Mo(CH3NCH2)(N(CH3)2) adsorbed on Si-terminated Mo3Si(110) precovered with 14.8 Si per nm², cell cross-section 1.35 nm^2 by rev-vdW-DF2 (remark: the surface itself rearranges; the layer has a lower arrangement that the search missed) => d_min(Mo–Si), adsorbate Mo to surface Si 2.40 Å, d_min(Mo_ads-Mo_surf) 3.29 Å, d_min(C–Si), adsorbate C to surface Si 1.93 Å, d_min(N–Si), adsorbate N to surface Si 1.84 Å, longest intra-adsorbate Mo-N bond length 2.54 Å, longest intra-adsorbate C-N bond length 1.49 Å